Simulation summary

an extra Ag atom in borosilicate glass with four B to 15 Si, charge +1, mean over cells by DFT-r2SCAN (remark: not checked against measurements; the glass is a bond-switching model) → effective migration barrier over 10 Å, measured from the lowest site 0.43 eV
Mo interstitial in a-Al2SiO5, charge +2, mean over cells by r²SCAN+rVV10 on r²SCAN geometries (remark: not checked against measurements; a learned potential made the glass; a lower path may be missing) → effective migration barrier over 10 Å, measured from the lowest site 2.63 eV
Ag interstitial in a-InGaZnO4, charge +1, mean over cells by DFT-r2SCAN (remark: not checked against measurements; a learned potential made the glass) → effective migration barrier over 10 Å, measured from the lowest site 1.95 eV
K interstitial in a-TeO2, charge +1, mean over cells by DD-PBE0 on r²SCAN geometries (remark: not checked against measurements; a learned potential made the glass; a lower path may be missing) → effective migration barrier over 10 Å, measured from the lowest site 1.70 eV
Rh interstitial in a-SnO2, charge +3, mean over cells by r²SCAN+rVV10 on r²SCAN geometries (remark: not checked against measurements; a learned potential made the glass; charge or spin leaves the guest in some cells) → effective migration barrier over 10 Å, measured from the lowest site 4.27 eV
an extra Ni atom in organosilicate glass (SiCOH) with CH2 as a quarter of its bridges, charge 0, mean over cells by DFT-r2SCAN (remark: not checked against measurements; the glass is a bond-switching model) → effective migration barrier over 10 Å, measured from the lowest site 1.32 eV
Al interstitial in a-La2O3, charge +3, mean over cells by PBEsol on r²SCAN geometries (remark: not checked against measurements; a learned potential made the glass; may be too low, as a lower state was found; the glass settles at the lowest site, which raises the barrier; a lower path may be missing; a saddle is unconfirmed) → effective migration barrier over 10 Å, measured from the lowest site 4.10 eV
low-density amorphous SiO2 with a single Co interstitial, charge 0, mean over cells by HSE06 on r²SCAN geometries (remark: not checked against measurements; the glass is a bond-switching model; an electronic state is unsure) → effective migration barrier over 10 Å, measured from the lowest site 1.03 eV
Al interstitial in a-Si4O5N2, charge 0, mean over cells by HSE06 on r²SCAN geometries (remark: not checked against measurements; a learned potential made the glass; charge or spin leaves the guest in some cells; a lower path may be missing) → effective migration barrier over 10 Å, measured from the lowest site 3.21 eV
single added Rh atom in borophosphosilicate glass of composition B:P:Si = 3:2:14, charge 0, mean over cells by DD-PBE0 on r²SCAN geometries (remark: not checked against measurements; the glass is a bond-switching model) → effective migration barrier over 10 Å, measured from the lowest site 1.35 eV
interstitial Hf atom in amorphous hydrogenated silicon nitride, a-SiN:H, containing 20 at.% H, charge 0, mean over cells by HSE06 on r²SCAN geometries (remark: not checked against measurements; the glass is a bond-switching model; a saddle is unconfirmed; a lower path may be missing; charge or spin leaves the guest in some cells; an electronic state is unsure; the glass settles at the lowest site, which raises the barrier) → effective migration barrier over 10 Å, measured from the lowest site 6.50 eV
interstitial Ag in porous organosilicate glass (SiCOH) (methyl:Si ratio 2:3), charge 0, mean over cells by PBEsol on r²SCAN geometries (remark: not checked against measurements; the glass is a bond-switching model) → effective migration barrier over 10 Å, measured from the lowest site 0.08 eV
interstitial Ru in porous organosilicate glass (SiCOH) (methyl:Si ratio 2:3), charge +1, mean over cells by DFT-r2SCAN (remark: not checked against measurements; the glass is a bond-switching model) → effective migration barrier over 10 Å, measured from the lowest site 0.77 eV
Ti interstitial in a-Si3N4, charge 0, mean over cells by PBEsol on r²SCAN geometries (remark: not checked against measurements; a learned potential made the glass; the guest binds to a flaw of the glass in some cells; a lower path may be missing; charge or spin leaves the guest in some cells) → effective migration barrier over 10 Å, measured from the lowest site 3.73 eV
an extra Ge atom in phosphosilicate glass with one P to eight Si, charge 0, mean over cells by PBEsol on r²SCAN geometries (remark: not checked against measurements; the glass is a bond-switching model; a lower path may be missing) → effective migration barrier over 10 Å, measured from the lowest site 2.26 eV
La interstitial in a-MgAl2O4, charge +3, mean over cells by PBEsol on r²SCAN geometries (remark: not checked against measurements; a learned potential made the glass; a lower path may be missing) → effective migration barrier over 10 Å, measured from the lowest site 4.09 eV
extra Zn atom in amorphous phosphosilicate with eight Si per P, charge 0, mean over cells by r²SCAN+rVV10 on r²SCAN geometries (remark: not checked against measurements; the glass is a bond-switching model) → effective migration barrier over 10 Å, measured from the lowest site 1.77 eV
an extra Rh atom in amorphous GeSe, charge 0, mean over cells by HSE06 on r²SCAN geometries (remark: not checked against measurements; a learned potential made the glass; charge or spin leaves the guest in some cells; an electronic state is unsure) → effective migration barrier over 10 Å, measured from the lowest site 2.07 eV
extra Ni atom in amorphous phosphosilicate with eight Si per P, charge +1, mean over cells by DD-PBE0 on r²SCAN geometries (remark: not checked against measurements; the glass is a bond-switching model) → effective migration barrier over 10 Å, measured from the lowest site 1.14 eV
an extra La atom in amorphous SiO2 of low density, charge +1, mean over cells by PBEsol on r²SCAN geometries (remark: not checked against measurements; the glass is a bond-switching model; a lower path may be missing; charge or spin leaves the guest in some cells) → effective migration barrier over 10 Å, measured from the lowest site 2.67 eV
an extra La atom in amorphous In2O3, charge +3, mean over cells by HSE06 on r²SCAN geometries (remark: not checked against measurements; a learned potential made the glass; a lower path may be missing) → effective migration barrier over 10 Å, measured from the lowest site 3.92 eV
an extra Rb atom in porous organosilicate glass (SiCOH) with two methyl groups to three Si, charge +1, mean over cells by HSE06 on r²SCAN geometries (remark: not checked against measurements; the glass is a bond-switching model) → effective migration barrier over 10 Å, measured from the lowest site 0.51 eV
Zn interstitial in a-Y2O3, charge +2, mean over cells by PBEsol on r²SCAN geometries (remark: not checked against measurements; a learned potential made the glass; a lower path may be missing; the glass settles at the lowest site, which raises the barrier) → effective migration barrier over 10 Å, measured from the lowest site 3.22 eV
La interstitial in a-Al3O3N, charge +3, mean over cells by HSE06 on r²SCAN geometries (remark: not checked against measurements; a learned potential made the glass) → effective migration barrier over 10 Å, measured from the lowest site 4.60 eV
Co interstitial in a-As2Se3, charge +1, mean over cells by r²SCAN+rVV10 on r²SCAN geometries (remark: the same calculation in r2SCAN missed its lab check; a learned potential made the glass; the guest binds to a flaw of the glass in some cells; a lower path may be missing) → effective migration barrier over 10 Å, measured from the lowest site 1.20 eV
Rh interstitial in a-Al3O3N, charge 0, mean over cells by r²SCAN+rVV10 on r²SCAN geometries (remark: not checked against measurements; a learned potential made the glass) → effective migration barrier over 10 Å, measured from the lowest site 2.02 eV
Ru interstitial in a-Nb2O5, charge +3, mean over cells by DD-PBE0 on r²SCAN geometries (remark: not checked against measurements; a learned potential made the glass; a lower path may be missing) → effective migration barrier over 10 Å, measured from the lowest site 2.01 eV
an extra Ga atom in amorphous La2O3, charge +3, mean over cells by DD-PBE0 on r²SCAN geometries (remark: not checked against measurements; a learned potential made the glass) → effective migration barrier over 10 Å, measured from the lowest site 3.36 eV
La dissolved interstitially in a-SiCN:H with 21% H, charge +1, mean over cells by PBEsol on r²SCAN geometries (remark: not checked against measurements; the glass is a bond-switching model; the guest binds to a flaw of the glass in some cells; a lower path may be missing; the glass settles at the lowest site, which raises the barrier) → effective migration barrier over 10 Å, measured from the lowest site 3.94 eV